DFT results

* monoclinic ordered K0.75Na0.25CN in #6: r²SCAN formation energy per atom -0.31 eV atom⁻¹
* NaAlSe2 in C2/c, +1.6% biaxial strain in the (001) plane: HSE calculated band gap Eg 3.59 eV
* AlFBrI in R3m: BEEF-vdW atomic volume 23.7 A^3/atom
* tetragonal Ti3Zn2Sn in #123, with the lattice vectors of Ti3Zn2Ga: r²SCAN near-Fermi-level density of states (DOS, window half-width ≈ 0.2 eV) 0.782 states/eV per atom
* AlGa3Se2S2 in Pm: rVV10 atomic volume 24.1 A^3/atom
* orthorhombic TaIr5 in #65: GGA-PBEsol elastic Debye temperature θD 428.8 K
* cubic ordered Cd0.25Zn0.75Te in #215: r²SCAN atomic volume 30.2 A^3/atom
* WMoS2Se2 in P-6m2: rVV10 atomic volume 19.9 A^3/atom
* rhombohedral CsNbO3 (cesium niobate) in #160: GGA-PBEsol electron band mass 1.64 mₑ
* WN2 in P-6m2, +2.4% biaxial strain in the (10-10) plane: N12-SX calculated minimum vertical band gap 1.888 eV
* rhombohedral YScIn2N4 in #166, uniaxial strain ∥ [0001]: +0.8%: r²SCAN energy difference ΔE with respect to the unstrained lattice 0.709 meV/atom, axial stress under uniaxial loading (tensile positive) 2.471 GPa
* tetragonal Au8Al in #139: EAM (force field) (remark: without LO-TO splitting) ω_max(Γ) 208 cm⁻¹
* rhombohedral Sr2HgO3 in #166: MACE-MPA-0 (machine-learned potential) lowest q = 0 optical phonon frequency ν_opt (minus sign if imaginary) 69.96 cm⁻¹
* BaPtCd3 in I4mm, on the lattice of BaPtIn3: HSE calculated band gap Eg 0.00 eV
* cubic ordered Mg1.5Zn0.5Si in #224: HSE near-Fermi-level density of states (DOS, window half-width ≈ 0.4 eV) 0.105 states/eV per atom, polycrystalline shear modulus in the Voigt-Reuss-Hill approximation 42.85 GPa, Young's modulus (Voigt–Reuss–Hill average) 104.0 GPa, highest zone-center phonon frequency of the computed cell 341.4 cm⁻¹, ΔE_mix vs. Fm-3m Mg2Si and Fm-3m Zn2Si 17.41 meV/atom, isotropic Poisson ratio (VRH) 0.213
* NbSe2Cl2 in C2/m: rev-vdW-DF2 calculated band gap Eg 0.35 eV
* tetragonal BaPdTe2 in #119: r²SCAN lowest q = 0 optical phonon frequency ν_opt (minus sign if imaginary) 48.93 cm⁻¹
* orthorhombic AlBN2 in #26, at p = 4 GPa: HSE06+BSE binding energy E_bind of the lowest momentum-direct exciton 0.399 eV, E_opt (first bright exciton) 5.771 eV, refractive index at 589 nm including excitonic effects 2.196
* tetragonal Fr2LuAgI2Br4 in #139: PET-MAD-S 1.6 (machine-learned potential) highest zone-center phonon frequency of the computed cell 164.8 cm⁻¹
* CdSiF6 in Fm-3m: LDA atomic volume 14.4 A^3/atom
* trigonal ordered Hf0.5Zr0.5Se1.5Te0.5 in #156: HSE calculated band gap Eg 0.00 eV
* tetragonal Ti2N2O in #139, with the lattice vectors of Zr2N2O: GGA-PBEsol (remark: without LO-TO splitting) ω_max(Γ) 471 cm⁻¹
* cubic LiPdP in #216: HSE lowest q = 0 optical phonon frequency ν_opt (minus sign if imaginary) 218.0 cm⁻¹
* cubic KNaCdSn in #216: PET-MAD-S 1.6 (machine-learned potential) polycrystalline shear modulus in the Voigt-Reuss-Hill approximation 13.55 GPa, Young's modulus (Voigt–Reuss–Hill average) 34.49 GPa, elastic stiffness c11 45.69 GPa, elastic stiffness c12 15.09 GPa, elastic stiffness c44 12.50 GPa, isotropic Poisson ratio (VRH) 0.273